First-principles data

Within PET-OMAD-S (machine-learned potential), ferroelectric NbLiO3 (+2.4% (10-10) biaxial strain, out-of-plane dimension fixed) is found to have an elastic strain energy of 9.807 meV atom⁻¹ and an average in-plane normal stress (+ tensile, − compressive) of 5.776 GPa.